Calculations on the (11-20) ordered InP0.5As0.5 surface (space group R3m) (8.6 Å thick) with hybrid DFT (HSE06) yield an ionization energy of 5.45 eV.
With DFT (LDA), we obtain for SnC (space group Fm-3m) a N(E) within ~0.2 eV of EF of 0.423 states/eV per atom and a ⟨vF⟩ of 6.713 10⁵ m/s.
Calculations on an ultrathin sheet of Hg2PBr (space group R3m) (1 ML) with PBE+D4 yield a formation energy per atom of -0.06 eV/atom.
With DFT-PBEsol, we obtain for the (010) YScO3 surface (space group P2_1/m) (7.5 Å thick) a specific surface energy of 1.20 J/m².
With rVV10, we obtain for an antimony dopant on a silicon site (site 4 of 8) in ZrTi2TaSi8 (space group Pmm2) (with 12.5% antimony) a N(E) within ~0.4 eV of EF of 0.479 states/eV per atom.
Calculations on Sb substituting for Mo in TiMoTe4 (space group P-6m2) (1 in 4) with DFT (LDA) (remark: doubtful: it includes the strain energy of another functional's geometry) yield a substitution energy of 2.68 eV.
With r²SCAN+D3(BJ), we obtain for a thin (110)-oriented layer of GaP (≈10-Å-thick layer) a calculated direct band gap of 1.932 eV.
With PBE+D3(BJ), we obtain for an ultrathin sheet of ordered In0.5Ga0.5S (space group R3m) (2L) (remark: doubtful) an ionization energy of 5.69 eV.
Calculations on InGaAlSbAs2 (space group Pm) with PET-OMat-S+D3(BJ) (machine-learned potential) yield a B0 of 57 GPa.
Calculations on ordered TiSi0.5Ge1.5 (space group P2/c) with LAK yield a N(E) within ~0.4 eV of EF of 0.347 states/eV per atom.
With DFT-PBEsol, we obtain for the (11-20) AgAl surface (space group P-6m2) (8.8 Å thick) (remark: doubtful) a N(E) within ~0.2 eV of EF of 0.417 states/eV per atom.
Calculations on the (11-20) B2NP surface (space group R3m) (4.3 Å thick) with DFT-PBEsol yield a nearest-neighbor distance averaged over all atoms of 1.610 angstrom, a distance between the top and bottom atomic planes of the slab of 3.604 angstrom and a smallest interatomic separation of 1.447 angstrom.